When C (100) (Fd3̄m) on top of Bi₂OS₂ (001) (P4/nmm) is calculated with r²SCAN+rVV10, the work of separation is 2.43 J/m² and the shortest distance across is 1.81 Å.
When WTe₂ (001) (Pmn2₁) on top of LaYO₃ (001) (Pnma) is calculated with r²SCAN+rVV10 (remark: this method failed a lab check: work of separation), the work of separation is 0.462 J/m².
When K₂PtCl₄ (001) (P4/mmm) on top of NaF (100) (Fm3̄m) is calculated with r²SCAN+rVV10, the work of separation is 0.203 J/m², the shortest distance across is 2.62 Å and the interface dipole is -0.827 eV.
We ran r²SCAN+rVV10 on Nb (110) (Im3̄m) on top of Gd₂O₃ (110) (Ia3̄) (remark: this method failed a lab check: work of separation) and found that its work of separation is 1.56 J/m².